r²SCAN predicts that orthorhombic K3AuTe [Pnma, no. 62] has a net moment of 0.0 μB/atom.

r2SCAN+rVV10 predicts that orthorhombic LaIrIn4 [Cmcm, no. 63] has a net moment of 0.0 μB/atom.

r²SCAN gives tetragonal Zr3Tc2In [P4/mmm, no. 123] a net moment of 0.0 μB/atom.

r²SCAN gives LaAsO4 [I41/amd] a net moment of 0.0 μB/atom.

r2SCAN+U gives Cu2ZnMn3O8 [P4332] a net moment of 0.6 μB/atom.

r²SCAN gives cubic Cu3TaTe4 [P-43m, no. 215] a net moment of 0.0 μB/atom.

HSE gives X2-Y2SiO5 a net moment of 0.0 μB/atom.

r2SCAN0 predicts that rhombohedral Y3InO6 [R-3, no. 148] has a net moment of 0.0 μB/atom.

LDA gives rhombohedral La2N [R-3m, no. 166] a net moment of 0.0 μB/atom.

r2SCAN+rVV10 predicts that monoclinic CdZn2Se3 [Cc, no. 9] has a net moment of 0.0 μB/atom.

HSE predicts that rhombohedral Mg3WO6 [R-3, no. 148] has a net moment of 0.0 μB/atom.

r2SCAN+rVV10 gives orthorhombic Bi3GeS6 [Cmc21, no. 36] a net moment of 0.0 μB/atom.

rev-vdW-DF2 gives MoSi2-type Ti2Zn a net moment of 0.0 μB/atom.

r²SCAN predicts that cubic Ni3Zn [Pm-3m, no. 221] has a net moment of 0.4 μB/atom.

r²SCAN gives Ba3Lu2O6 [P42/ncm] a net moment of 0.0 μB/atom.

HSE gives tetragonal Ba3SiO5 [I4/mcm, no. 140] a net moment of 0.0 μB/atom.

r2SCAN+rVV10 gives ScZr2Te4 [C2/m] a net moment of 0.0 μB/atom.

r2SCAN+rVV10 gives cubic ordered CdTe0.25S0.75 [P-43m, no. 215] a net moment of 0.0 μB/atom.

HSE06+D3 predicts that zircon-type LuVO4 has a net moment of 0.0 μB/atom.

r2SCAN+rVV10 predicts that orthorhombic BiIn2Te3 [Immm, no. 71] has a net moment of 0.0 μB/atom.

r2SCANh gives titanite-type CaAlSiO4F a net moment of 0.0 μB/atom.

r²SCAN gives CdI2-type YbI2 a net moment of 0.0 μB/atom.

HSE predicts that tetragonal Zn2GeTe4 [I-42m, no. 121] has a net moment of 0.0 μB/atom.

r2SCAN+U+rVV10 gives La2MgNiO6 [R-3] a net moment of 0.0 μB/atom.

r²SCAN predicts that tetragonal TiW2Si6 [I4/mmm, no. 139] has a net moment of 0.0 μB/atom.

r2SCAN+rVV10 gives rhombohedral MgSb2Te4 [R-3m, no. 166] a net moment of 0.0 μB/atom.

r2SCAN+rVV10 predicts that orthorhombic PbIn2S4 [Pnma, no. 62] has a net moment of 0.0 μB/atom.

r2SCAN+rVV10 predicts that NiInSb [F-43m] has a net moment of 0.0 μB/atom.

HSE06+D3 predicts that α-BeCl2 [Ibam, no. 72] has a net moment of 0.0 μB/atom.

r2SCAN+rVV10 gives orthorhombic Ba2SnTe3 [Pnma, no. 62] a net moment of 0.0 μB/atom.

HSE gives löllingite-type RuAs2 a net moment of 0.0 μB/atom.

r²SCAN gives trigonal Fe3AlSi2 [P-3m1, no. 164] a net moment of 0.0 μB/atom.